Simulation summary

| Formula | Symmetry | Theory | Incompressibility [GPa] |
|---|---|---|---|
| tantalum molybdenum nitride TaMoN | P4/nmm, tetragonal | r2SCAN meta-GGA | 322 |
| barium strontium gold germanide BaSrAuGe | R3m, rhombohedral | PET-MAD-S 1.6 (machine-learned potential) | 18 |
| Sc-Zr-Cu compound Sc4ZrCu | P4/mmm, tetragonal | SevenNet-l3i5 (machine-learned potential) | 73 |
| AuIrSe2 | R-3m | PET-OMat-S (machine-learned potential) | 92 |
| ordered Al0.5Ga1.5Te3 | P1, triclinic | B3LYP | 20 |
| GaB4P4Sb | Imm2, orthorhombic | DFT (PBEsol) | 132 |
| Ga4Sn | C2/m | r2SCAN meta-GGA | 52 |
| copper cadmium gallium sulfide CuCdGaS3 | Cm, monoclinic | r2SCAN meta-GGA | 74 |
| ordered MgAg2SiSe2.5S1.5 | P1, triclinic | r2SCAN meta-GGA | 53 |
| Ta3NbRu6 | Amm2 | DFT (PBEsol) | 255 |
| Ag2AuIn | P4/mmm | HISS | 98 |
| barium lutetium oxide BaLu2O3 | P-3m1, trigonal | AM05 | 100 |
| ordered ScSe0.5Te0.5 | R-3m, rhombohedral | DFT (PBEsol) | 79 |
| Zr-Rh-Ni-Ga compound ZrRhNiGa | F-43m, cubic | DFT (PBEsol) | 183 |
| ordered LaZnAl0.5Ga0.5 | Cm, monoclinic | HSE06 hybrid DFT | 57 |
| zinc nickel antimonide ZnNiSb2 | P-3m1, trigonal | DFT (PBEsol) | 90 |